First-principles data

orthorhombic Pt3KCsSe4 in Fmm2; DD-r2SCANH with spin-orbit coupling; DD-r²SCANH direct–fundamental gap difference E_g,dir − E_g 0.18 eV
trigonal Al4Ga2O9 in P-3c1; DD-r2SCANH with spin-orbit coupling; DD-r²SCANH direct–fundamental gap difference E_g,dir − E_g 0.04 eV